{"compound": "BaPdZnAl", "space_group": "R3m", "system": "neutral antisite zinc on the aluminum sublattice (Zn_{Al}), 32-atom supercell, referenced to the pure elements", "method": "PET-OMat-S (machine-learned potential)", "formation energy [eV]": 0.2}